DFT results

VPtSi (F-43m) | DFT-PBEsol | elastic constant C12 168.2 GPa | elastic constant C44 73.36 GPa | largest spin moment on one atom 1.004 μB
AlIn3O6 (R3), +1.6% (0001) biaxial strain, out-of-plane dimension fixed | HSE03 | theoretical smallest direct gap 2.743 eV
NaNbO3 (R3m), +6.75% [1-100]/[11-20] shear strain | GLLB-SC (remark: doubtful: the cells may differ in a second way, such as a distortion that only some of them made, so their differences needn't come from the stated change) | mean electron effective mass 0.61 m_e
CdZnS2 (P-4m2), uniaxial [110] strain of +2% | DFT-PBE | hole mass (harmonic mean over directions) 0.323 m_e | energy relative to the unstrained cell 1.075 meV/atom | uniaxial stress, positive in tension 0.824 GPa